DFT results

gas-phase reaction Co(vtms)(CO)2(NO) → Co(CO)2(NO) + SiMe3(vinyl), vtms: vinyltrimethylsilane
functional: PBE0-D3(BJ)
smallest Co-C interatomic distance to the leaving ligand in the reactant: 2.133 Å
maximum Co-C distance to the leaving ligand in the reactant: 2.148 Å
total Wiberg-Mayer bond index to the leaving ligand: 0.54
net Bader charge on the leaving group in the reactant: -0.03 e
non-ZPE-corrected dissociation energy to fragments in their unrelaxed geometries: 157 kJ/mol

otherwise H-covered Si0.75Ge0.25(001)-2×1, strained to the lattice of Si (−1.0%), reaction Cl* + H* → HCl(g) (recombinative desorption) at the two atoms of one dimer (Ge-Cl and Ge-H), 2.36 nm² cell
functional: transition-state theory on rev-vdW-DF2//r²SCAN+rVV10
remark: r2SCAN+rVV10 missed its lab check on barriers; one random arrangement of the alloy; the products lie above the transition state
log10 of the rate coefficient for crossing the barrier, in s⁻¹, at 400 °C: 1.7
log10 of the rate coefficient for crossing the barrier, in s⁻¹, at 600 °C: 4.3
log10 of the rate coefficient for crossing the barrier, in s⁻¹, at 800 °C: 6.0
log10 of the rate coefficient for crossing the barrier, in s⁻¹, at 1000 °C: 7.2

individual Ni atom on the (0001) surface of Ti
functional: RPBE
remark: the same calculation in r2SCAN+rVV10 missed its lab check on barriers
hopping barrier along the easiest diffusion direction: 0.155 eV

SrNi2Ge2 (I4/mmm), r2SCAN lattice parameters and atomic positions
functional: DFT-r2SCAN
⟨v_F⟩: 5.74 ×10⁵ m/s

reactant complex of the gas-phase ligand exchange Al(CH3CH(CH3)O)(CH3)2 + Zn(C2H5)2 → Al(CH3CH(CH3)O)(C2H5)(CH3) + Zn(C2H5)(CH3), singlet state
functional: PW6B95-D3(BJ)//ωB97X-D3(BJ)
remark: not checked against measurements
ΔH(298 K) relative to separated reactants: -85.3 kJ/mol

copper (Fm-3m), Ag_Cu-C_i pair, supercell size: 108 sites
functional: PBEsol on rescaled r²SCAN geometries
remark: not checked against measurements
binding energy of the lowest-energy configuration found (positive = attractive): 0.081 eV

wurtzite gallium mononitride (P6_3mc), complex formed by a P atom occupying a N lattice site and a F interstitial defect, charge 0, spin 1/2, about Cs symmetry, nucleus: Ga with 3 N at 1.92 to 1.95 Å, 1 F at 2.11 Å and 1 P at 2.35 Å, 2.35 Å from the atom with the most spin
functional: PBEsol on HSE06 geometries
remark: this charge is never the stable one
nuclear quadrupole coupling constant (NQCC) of gallium-69: 34.3 MHz
Voronoi atomic spin population ρ: 0.042 electrons

anatase TiO2 with 2 Zn for Ti and 4 Ta for Ti in 12 formula units, lowest arrangement found, stress-free
functional: DFT-PBEsol
remark: the same calculation in r2SCAN+rVV10 missed its lab check; these methods wrongly put other TiO2 phases below rutile
ΔE_tot w.r.t. the rutile-type phase: -24.7 meV per formula unit

a-SiO2 with a surface OH coverage of 4.1 per nm², reaction [C2H3O2]* + WF6 → F* + [C2H3O2]WF5 at a full inhibitor layer of acetic acid (bound by AcOH + OH* → C2H3O2* + H2O; 3.4 per nm²), less one molecule per cell,, 1.45 nm² supercell, gas pressure 10 Pa
functional: transition-state theory on r²SCAN+rVV10
remark: not checked against measurements; an unconfirmed saddle; one patch of a glass that a learned potential made; the slab has a lower form; with estimated vibrations
log10 of the prefactor of the reaction from the adsorbed state in s⁻¹ at 400 °C: 9.6
lg(k/s⁻¹) for the reaction starting from the adsorbed state, 400 °C: 5.3

wurtzite AlN with Li on 4.17% of the cation sites and P on 4.17% of the cation sites, stress-free, one quasi-random Al44Li2P2N48 cell
functional: r²SCAN+rVV10
remark: this method missed its lab check
ε_xx^∞ (x ⊥ c): 4.22
ε_∞,∥: 4.41

gas-phase reaction BMe3(PMe3) → BMe3 + PMe3
functional: a collision-limit estimate on CCSD(T)//PBE0-D3(BJ)
remark: not checked against measurements; at the collision or kT/h limit
upper bound on log10(k∞/s⁻¹) at 400 °C: 13.1

aluminium nitride (P6_3mc), WZ, (11-20)[0001] shear loading, other σ_ij = 0
functional: RPBE
remark: past the first instability in r2SCAN
true shear stress at a shear strain of 28%: 25.6 GPa
true shear stress at a shear strain of 29.2%: 25.6 GPa
true shear stress at a shear strain of 31.5%: 25.3 GPa
true shear stress at a shear strain of 35%: -8.29 GPa

Sc adatom on a free-standing 1H-WSe2 monolayer with a V_Se2 column vacancy (top and bottom Se of the same column missing)
functional: r²SCAN+rVV10
remark: this method missed its lab check
depth of the deepest binding site below the free-atom energy (positive if bound): 4.28 eV
E_TS (through-sheet penetration, free atom = 0): -1.57 eV
energy at the most stable site relative to bulk Sc: -0.08 eV
saddle-point energy for Sc permeation through the sheet, relative to bulk Sc: 2.62 eV
energy of the lowest-energy site referenced to the adatom on the pristine sheet: -2.70 eV
energy relative to an adatom on the pristine sheet at the transition state for passing through: 0.00 eV

hafnium zirconate (P-1), Si atom occupying a Hf lattice site, ordered alloy
functional: DD-RSH-CAM
nearest-neighbour Si–O distance, charge state +4: 1.67 Å
Si dopant offset from the lattice site at q = +4: 0.60 Å
nearest-neighbour Si–O distance, charge state +2: 1.63 Å
Si dopant offset from the lattice site at q = +2: 0.65 Å
nearest-neighbour Si–O distance, charge state 0: 1.63 Å
Si dopant offset from the lattice site at q = 0: 0.57 Å

Gd–Si co-doped polar o-phase HfO2 (Pca2_1) with Gd on 6.25% and Si on 3.12% of cation sites, compensated by vacancies on 1.56% of O sites, 0 GPa, Hf29Gd2SiO63 quasirandom supercell, single configuration
functional: DFT-HSE06
remark: not checked against measurements; 4f levels left out
computed VBM–CBM gap (counting any defect levels): 5.67 eV

the gas-phase dissociative ionization e⁻ + Fe(CO)3(SMe2) → Fe(CO)2(SMe2)⁺ + CO + 2 e⁻
functional: PBE0-D3(BJ)//ωB97X-D3(BJ)
remark: not checked against measurements; a ground state's spin is unsure
thermodynamic threshold energy at 0 K: 7.55 eV